First-principles data

At the MACE-MPA-0 (machine-learned potential) level, MgAg2SnTe4 (I-4) (-2.4% uniaxial strain along [100]) shows a total energy per atom referenced to zero strain of 0.994 meV per atom and an applied uniaxial stress (σ > 0 for tension) of -0.368 GPa.
According to PET-MAD-S 1.6 (machine-learned potential), scheelite-type SrMoO₄ (-0.75% biaxial strain in the (001) plane) has a total energy per atom referenced to zero strain of 0.768 meV per atom and an avg. in-plane stress (+ = tension) of -1.125 GPa.
At the LDA level, AlBP2 (Pmn21) (+2.4% uniaxial strain along [001]) shows a total energy per atom referenced to zero strain of 5.721 meV per atom and an applied uniaxial stress (σ > 0 for tension) of 4.996 GPa.
According to r²SCAN, GaAlAsSb (Pmm2, No. 25) (-0.5% biaxial strain in the (001) plane) has a total energy per atom referenced to zero strain of 0.423 meV per atom and an avg. in-plane stress (+ = tension) of -0.511 GPa.
According to r²SCAN, Sc₂InGaO₆ (P-3m1, No. 164) (-1% uniaxial strain along [0001]) has a total energy per atom referenced to zero strain of 1.023 meV per atom and an applied uniaxial stress (σ > 0 for tension) of -2.399 GPa.
According to PBEsol, CuAlSTe (Cc, No. 9) (+1% biaxial strain in the (001) plane) has a total energy per atom referenced to zero strain of 1.045 meV per atom and an avg. in-plane stress (+ = tension) of 0.755 GPa.
At the r2SCAN+D3(BJ) level, α-HgS (+1.5% shear strain between [0001] and [1-100]) shows a total energy per atom referenced to zero strain of 0.321 meV per atom and a shearing stress (τ) of 0.287 GPa.
At the EAM (force field) level, gamma-TiAl (P4/mmm) (-3% uniaxial strain along [001], other dimensions held) shows a total energy per atom referenced to zero strain of 10.18 meV per atom and an applied uniaxial stress (σ > 0 for tension) of -6.553 GPa.
According to PET-OMAD-S (machine-learned potential), rock-salt ZrC (Fm-3m) (+3% biaxial strain in the (110) plane) has a total energy per atom referenced to zero strain of 32.56 meV per atom and an avg. in-plane stress (+ = tension) of 12.88 GPa.
According to CHGNet 0.3.0 (machine-learned potential), In2AlP3 (P-3m1) (-1% biaxial strain in the (0001) plane) has a total energy per atom referenced to zero strain of 0.834 meV per atom and an avg. in-plane stress (+ = tension) of -0.789 GPa.
According to PET-OMat-S (machine-learned potential), wurtzite BeSe (+1.5% biaxial strain in the (11-20) plane) has a total energy per atom referenced to zero strain of 4.244 meV per atom and an avg. in-plane stress (+ = tension) of 2.562 GPa.
According to BEEF-vdW, stannite Cu2ZnSiTe4 (I-42m) (+2.4% biaxial strain in the (100) plane) has a total energy per atom referenced to zero strain of 5.831 meV per atom and an avg. in-plane stress (+ = tension) of 1.371 GPa.
According to BEEF-vdW, In₄Sb₃Bi (P-43m, No. 215) (+4.5% biaxial strain in the (001) plane) has a total energy per atom referenced to zero strain of 19.55 meV per atom and an avg. in-plane stress (+ = tension) of 1.747 GPa.
According to PET-OMat-S (machine-learned potential), w-BN (P6₃mc, No. 186) (+1.2% uniaxial strain along [1-100]) has a total energy per atom referenced to zero strain of 2.374 meV per atom and an applied uniaxial stress (σ > 0 for tension) of 10.47 GPa.
At the r2SCAN+D3(BJ) level, MgCdTe₂ (P-4m2, No. 115) (+3% biaxial strain in the (001) plane, other dimensions held) shows a total energy per atom referenced to zero strain of 15.07 meV per atom and an avg. in-plane stress (+ = tension) of 2.329 GPa.
According to rVV10, H₆O₂ICl (R3m, No. 160) (-3% biaxial strain in the (0001) plane) has a total energy per atom referenced to zero strain of 2.148 meV per atom and an avg. in-plane stress (+ = tension) of -0.795 GPa.
According to mBEEF, Ba₂Nb₂O₇ (C2/m, No. 12) (+3% uniaxial strain along [010], other dimensions held) has a total energy per atom referenced to zero strain of 3.093 meV per atom and an applied uniaxial stress (σ > 0 for tension) of 1.995 GPa.
At the MACE-MPA-0 (machine-learned potential) level, Zn₂SnSiN₄ (I-4, No. 82) (+2% biaxial strain in the (001) plane) shows a total energy per atom referenced to zero strain of 5.398 meV per atom and an avg. in-plane stress (+ = tension) of 3.442 GPa.
At the PBEsol level, Si₃GeC₆ (Cm, No. 8) (-0.75% biaxial strain in the (100) plane) shows a total energy per atom referenced to zero strain of 1.736 meV per atom and an avg. in-plane stress (+ = tension) of -3.740 GPa.
At the SevenNet-0 (machine-learned potential) level, MgBi₂HfO₆ (R3, No. 146) (+3% shear strain between [11-20] and [0001]) shows a total energy per atom referenced to zero strain of 1.478 meV per atom and a shearing stress (τ) of 1.134 GPa.
At the r2SCAN+D3(BJ)-ATM level, Ru₄Al₃In₉ (P1, No. 1) (-1.2% biaxial strain in the (001) plane) shows a total energy per atom referenced to zero strain of 3.298 meV per atom and an avg. in-plane stress (+ = tension) of -2.192 GPa.
At the Tersoff (force field) level, GeSi₇ (P3m1, No. 156) (-1% biaxial strain in the (10-10) plane) shows a total energy per atom referenced to zero strain of 2.439 meV per atom and an avg. in-plane stress (+ = tension) of -1.941 GPa.
According to r²SCAN, Zn₂GaAl₃O₈ (R-3m, No. 166) (+2.4% biaxial strain in the (0001) plane, other dimensions held) has a total energy per atom referenced to zero strain of 16.44 meV per atom and an avg. in-plane stress (+ = tension) of 10.82 GPa.
At the PET-OMat-S (machine-learned potential) level, Ge₃Si₁₁ (R3m, No. 160) (+2.4% uniaxial strain along [1-100]) shows a total energy per atom referenced to zero strain of 5.430 meV per atom and an applied uniaxial stress (σ > 0 for tension) of 3.446 GPa.
According to r²SCAN, LaLu₃O₆ (Pmn2₁, No. 31) (+1% biaxial strain in the (100) plane) has a total energy per atom referenced to zero strain of 2.303 meV per atom and an avg. in-plane stress (+ = tension) of 2.817 GPa.
At the BEEF-vdW level, HRhS2 (Pmn21) (+2% biaxial strain in the (010) plane) shows a total energy per atom referenced to zero strain of 6.025 meV per atom and an avg. in-plane stress (+ = tension) of 2.790 GPa.
According to PET-MAD-S 1.6 (machine-learned potential), B2 RuAl (+3% shear strain between [001] and [110]) has a total energy per atom referenced to zero strain of 4.751 meV per atom and a shearing stress (τ) of 3.793 GPa.
At the r2SCAN+rVV10 level, BaAl2O4 (P6322) (-1.5% uniaxial strain along [1-100]) shows a total energy per atom referenced to zero strain of 1.189 meV per atom and an applied uniaxial stress (σ > 0 for tension) of -1.724 GPa.
According to r²SCAN, CsLaTe2 (R3m) (+2.4% uniaxial strain along [11-20]) has a total energy per atom referenced to zero strain of 2.577 meV per atom and an applied uniaxial stress (σ > 0 for tension) of 0.778 GPa.
According to r²SCAN, BeCd₃S₄ (P-43m, No. 215) (+0.5% biaxial strain in the (001) plane) has a total energy per atom referenced to zero strain of 0.244 meV per atom and an avg. in-plane stress (+ = tension) of 0.350 GPa.
According to PBEsol, InGaAl2P4 (Amm2) (+1% biaxial strain in the (001) plane) has a total energy per atom referenced to zero strain of 1.468 meV per atom and an avg. in-plane stress (+ = tension) of 1.147 GPa.
At the r²SCAN level, In2Si2S3O3 (P1) (+2% uniaxial strain along [001]) shows a total energy per atom referenced to zero strain of 2.068 meV per atom and an applied uniaxial stress (σ > 0 for tension) of 1.919 GPa.